According to harmonic transition-state theory on optB88-vdW//rev-vdW-DF2, the CCC_ad → C2_ad + C_ad step on the Si-terminated PtSi(011) slab (bulk cell with b < a < c) (remark: the same calculation in rev-vdW-DF2 missed its lab check on barriers; the surface itself rearranges; the barrier may be too low, as DFT didn't follow the whole path) has a log10(k_f/s⁻¹) at 200 °C of -13.9, a log10(k_f/s⁻¹) at 300 °C of -9.1 and a log10(k_f/s⁻¹) at 400 °C of -5.7. At the harmonic transition-state theory on r²SCAN+rVV10//rev-vdW-DF2 level, Al(CH3)* + H* → Al* + CH4* on the Rh(211) surface (remark: the same calculation in rev-vdW-DF2 missed its lab check on barriers; the slab's lower magnetic state isn't used) shows a base-10 logarithm of the per-site forward rate constant in s⁻¹ at 200 °C and unit coverages of -0.6, a base-10 logarithm of the per-site forward rate constant in s⁻¹ at 300 °C and unit coverages of 1.7, a base-10 logarithm of the per-site forward rate constant in s⁻¹ at 400 °C and unit coverages of 3.3 and a log10 of the backward rate constant in site⁻¹ s⁻¹ at 300 °C and unit coverages of 4.2.